DFT (LDA) run on SnS-type monolayer of GeS at the transition state of uniform polarization reversal, doped by two symmetric gates, carriers at 300 K, atoms held fixed (remark: not checked against measurements) finished: electronic free energy relative to its polar form with 10×10¹³ holes per cm² = 68.67 meV per 4-atom cell, electronic free energy relative to its polar form with 3×10¹³ holes per cm² = 71.35 meV per 4-atom cell, electronic free energy relative to its polar form with 1×10¹³ holes per cm² = 72.09 meV per 4-atom cell, electronic free energy relative to its polar form with no carriers = 73.21 meV per 4-atom cell, electronic free energy relative to its polar form with 1×10¹³ electrons per cm² = 66.97 meV per 4-atom cell, electronic free energy relative to its polar form with 3×10¹³ electrons per cm² = 55.81 meV per 4-atom cell